Simulation summary

With optB88-vdW//rev-vdW-DF2, we obtain for breakdown of RuCl2(CO)3 already adsorbed on ruthenium (0001) into RuCl2(CO)2* and CO* (remark: the same calculation in rev-vdW-DF2 missed its lab check; it probably has a faster way to split; further bonds break past the saddle) a transition-state energy relative to the adsorbed reactant of 0.20 eV and a transition-state energy relative to the gas-phase reactant of -4.54 eV.
Calculations on the reaction Mo(PhEt)2* → Mo(cyclo[C(CHCH3)CHCHCHCHCH])(PhEt)* + H* on Mo(110) precovered with 4.6 CN per nm² (1.75 nm² cell, PhEt: ethylbenzene) with rev-vdW-DF2 (remark: this method missed its lab check on clean surfaces' barriers) yield a transition-state energy relative to the adsorbed reactant of 0.53 eV and a reverse activation energy relative to the separately adsorbed products of 1.04 eV.
Calculations on the reaction Rh(cod)(Cp)* → Rh(cyclo[CCHCHCHCH])(cod)* + H* on Rh(211) (cod: 1,5-cyclooctadiene) with rev-vdW-DF2 (remark: this method missed its lab check) yield a transition-state energy relative to the adsorbed reactant of 0.47 eV and a transition-state energy relative to the gas-phase reactant of -2.70 eV.